transition-state theory on ωB97M-V//PBE0-D3(BJ) gives the gas-phase reaction PH2(NHtBu) → PH2(NH2) + Me2C=CH2 (remark: not checked against measurements) a log10[k∞(200 °C)/s⁻¹] of -19.0, a log10[k∞(300 °C)/s⁻¹] of -13.2 and a log10[k∞(400 °C)/s⁻¹] of -9.1.
transition-state theory on CCSD(T)//PBE0-D3(BJ) predicts that the gas-phase reaction GaMe2(NHiPr) → GaMe2(NH2) + propene (remark: not checked against measurements) has a log10[k∞(200 °C)/s⁻¹] of -19.9, a log10[k∞(300 °C)/s⁻¹] of -14.1 and a log10[k∞(400 °C)/s⁻¹] of -10.0.
transition-state theory on ωB97M-V//PBE0-D3(BJ) predicts that the gas-phase reaction SnCl3(O2CH) → SnHCl3 + CO2 (remark: not checked against measurements) has a log10[k∞(200 °C)/s⁻¹] of -6.7, a log10[k∞(300 °C)/s⁻¹] of -3.2 and a log10[k∞(400 °C)/s⁻¹] of -0.7.
transition-state theory on ωB97M-V//PBE0-D3(BJ) predicts that the gas-phase reaction GaH2(OiPr) → GaH2(OH) + propene (remark: not checked against measurements) has a log10[k∞(200 °C)/s⁻¹] of -14.8, a log10[k∞(300 °C)/s⁻¹] of -9.8 and a log10[k∞(400 °C)/s⁻¹] of -6.2.